First-principles data

| crystal | space group | functional | result |
|---|---|---|---|
| ScPmS3 | Pnma | r2SCAN | energy offset between the first and second valence bands 0.06 eV |
| AuRhSc2 | P4/mmm | r2SCAN | scandium 3d density of states at the Fermi energy per eV per scandium atom 0.55; rhodium 4d density of states at the Fermi energy per eV per rhodium atom 0.49; gold 5d density of states at the Fermi energy per eV per gold atom 0.095 |
| VAuTe4 | P2/m | r²SCAN+rVV10 | gold 5d density of states at the Fermi energy per eV per gold atom 0.019; vanadium 3d density of states at the Fermi energy per eV per vanadium atom 0.83; tellurium 5s density of states at the Fermi energy per eV per tellurium atom 0.004; tellurium 5p density of states at the Fermi energy per eV per tellurium atom 0.15 |
| LaIrPtGe2 | P4/nmm | r2SCAN | shortest Ir–Ge bond length 2.51 angstrom; shortest Pt–Ge bond length 2.52 angstrom; shortest La–Pt bond length 3.27 angstrom |
| Cs2HgSiF6 | Fm-3m | HSE06 | theoretical smallest valence-to-conduction band separation at the same k-point 5.70 eV; theoretical electronic band gap Eg with SOC included 5.46 eV; theoretical direct gap Eg,dir with spin-orbit coupling included 5.57 eV |
| FeSr2SbO6 | C2/m | r²SCAN+U shifted to the HSE06 gap | energy at which direct absorption first reaches 1 per micrometre 3.93 eV; theoretical absorption onset energy minus bandgap 0.45 eV; energy at which direct absorption first reaches 10 per micrometre 4.13 eV; direct contribution to the absorption coefficient at 589 nm 0.00 per μm; ideal solar cell efficiency for a 0.5 μm thick absorber with direct absorption only 0.1 % |
| Al4Zn2Y3 | C2/m | r2SCAN | electric field gradient (EFG) Vzz at zinc nuclei 5.12 ×10²¹ V/m²; asymmetry parameter of the electric field gradient at Zn 0.15; unsigned quadrupole coupling constant (QCC) of Zn 15.1 MHz; highest Zn NQR frequency 4.51 MHz |
| Ga3Ba | P63/mmc | r2SCAN | average partial charge on barium by Bader partitioning 1.22 e; average partial charge on gallium by Bader partitioning -0.41 e |
| CaSiCl | R-3m | r²SCAN+rVV10 | energy offset between the first and second valence bands 1.30 eV |
| SrPa4O10 | I4/mmm | r2SCAN | CIELAB lightness L* 39; CIELAB a* 0.00; color parameter b* -8; CIELAB chroma C* 8 |
| Mg2LaGeSi | I4mm | r2SCAN | real part of the dielectric function at 633 nm 5.7; imaginary part of the dielectric constant at a wavelength of 633 nm 18 |
| CrSr3N4 | Pmn21 | r2SCAN | energy offset between the first and second valence bands 0.06 eV |
| GdKTe4 | P4/nbm | r²SCAN+rVV10 | n(K 3p) per atom summed over filled states 6.0; mean energy of the filled potassium 3p states measured from the valence band edge -14.59 eV; n(Gd 5d) per atom summed over filled states 2.0; n(Gd 4f) per atom summed over filled states 7.1; mean energy of the filled gadolinium 4f states measured from the valence band edge -5.83 eV; n(Te 5s) per atom summed over filled states 1.8 |
| Gd2Cs3Br9 | R-3c | r²SCAN+rVV10 | n(Cs 5p) per atom summed over filled states 6.0; mean energy of the filled cesium 5p states measured from the valence band edge -6.54 eV; n(Gd 5d) per atom summed over filled states 1.8; n(Gd 4f) per atom summed over filled states 7.1; mean energy of the filled gadolinium 4f states measured from the valence band edge -3.59 eV; n(Br 4p) per atom summed over filled states 5.5 |
| NiGa2O4 | Imma | r²SCAN+U shifted to the HSE06 gap | energy at which direct absorption first reaches 1 per micrometre 3.90 eV; theoretical absorption onset energy minus bandgap 0.31 eV; energy at which direct absorption first reaches 10 per micrometre 4.73 eV; direct contribution to the absorption coefficient at 589 nm 0.00 per μm; ideal solar cell efficiency for a 0.5 μm thick absorber with direct absorption only 0.3 % |
| Np3MgNa4N8 | R-3m | HSE06 | theoretical bandgap 2.18 eV |
| GaRu5Zr2Si2 | P4/mbm | r2SCAN | n(Ga 4p) per atom summed over filled states 2.2; occupied Ga 4p band center relative to the Fermi level -3.15 eV; n(Si 3p) per atom summed over filled states 2.6; occupied Si 3p band center relative to the Fermi level -4.52 eV |
| Co2Y2GeSiC | Cm | r2SCAN | E_form -0.65 eV atom⁻¹ |
| MnS2 (manganese disulfide) | R-3m | r²SCAN+rVV10 | density of states effective mass for electrons 5.3 m_0; effective density of states for electrons at room temperature 3.1e+20 cm⁻³; energy separation to the next conduction band of the same spin 0.47 eV; hole eff. mass 1.3 m_0; density-of-states mass md* for holes 3.8 m_0; valence-band effective DOS at room temperature 1.9e+20 cm⁻³ |
| XeF7I | I4/m | r²SCAN+rVV10 | K/G 1.81; longitudinal elastic wave velocity (vl) 2.65 km/s; sound velocity vT (shear mode) 1.50 km/s; average sound velocity 1.67 km/s; θ_Debye 195 K; minimum lattice contribution to the thermal conductivity 0.49 W/(m K) |
| GaPr2 | Pnma | r2SCAN | plasma frequency 2.32 eV; rms Fermi velocity ⟨v_F²⟩^(1/2) 2.63 ×10⁵ m/s; ρ·λ 25.6 ×10⁻¹⁶ Ω m²; min. plasma freq. 1.90 eV; largest principal value of ωp 2.71 eV; ρ × λ (best axis) 19.9 ×10⁻¹⁶ Ω m² |
| RbMnPuBr6 | P-31c | r²SCAN+U | max. atomic-sphere spin moment ms 4.81 Bohr magnetons |
| Mn2VAl | Fm-3m | r2SCAN | R at λ = 450 nm 52 %; R at λ = 550 nm 47 %; R at λ = 633 nm 45 %; R at λ = 650 nm 46 % |
| monazite cerium phosphate | - | r²SCAN+U | average partial charge on cerium by Bader partitioning 2.30 e; average partial charge on phosphorus by Bader partitioning 3.87 e; average partial charge on oxygen by Bader partitioning -1.54 e |
| SnNi2Ca2 | Immm | r2SCAN | average partial charge on calcium by Bader partitioning 1.32 e; average partial charge on nickel by Bader partitioning -0.88 e; average partial charge on tin by Bader partitioning -0.87 e |
| VRuAu | P4/nmm | r2SCAN | real part of the dielectric function at 633 nm 3.4; imaginary part of the dielectric constant at a wavelength of 633 nm 39 |
| In2ZnSr | Cmcm | r2SCAN | plasma frequency 4.32 eV; rms Fermi velocity ⟨v_F²⟩^(1/2) 7.53 ×10⁵ m/s; ρ·λ 21.0 ×10⁻¹⁶ Ω m²; min. plasma freq. 4.13 eV; largest principal value of ωp 4.45 eV; ρ × λ (best axis) 20.1 ×10⁻¹⁶ Ω m² |
| PtCsIO6 | P312 | r²SCAN shifted to the HSE06 gap | no(589 nm) 2.07; n (E ∥ c, λ = 589 nm) 1.85 |
| Cs3Al2Bi3 | P21/m | r²SCAN shifted to the HSE06 gap + SOC | refractive index n at 589 nm for polarisation normal to (100) 3.40; n (E ∥ c, λ = 589 nm) 3.65; refractive index nb at 589 nm 3.75 |
| V5RbS8 | Cm | r²SCAN shifted to the HSE06 gap | n (λ = 589 nm, E at 18° to a) 3.24; refractive index nb at 589 nm 3.51; refractive index at 589 nm at 33° to the c axis 3.81 |
| RbNp2S6 | Immm | r²SCAN+rVV10 | magnitude of the spin contribution to the neptunium magnetic moment in the presence of SOC 3.11 Bohr magnetons |
| MgPbKCl6 | P-31c | r²SCAN+rVV10 | cell volume per atom 29.0 Å3/atom |